DFT results

According to HSE06, Au on Ga's site in zinc-blende GaAs (F-43m) (charge +1, spin 3/2, about C3v symmetry, nucleus: As with 3 Ga at 2.45 to 2.46 Å and 1 Au at 2.52 Å, 2.52 Å from the atom with the most spin, mean of 3 alike) (remark: the ground state is unsure; the isotropic part lacks core polarization; in a test radical the isotropic part was over 25% off the all-electron value) has a ⁷⁵As isotropic hyperfine coupling constant a_iso of 19.0 MHz and an axial component T of the As-75 hyperfine tensor (A∥ = a_iso + 2T) of 28.1 MHz.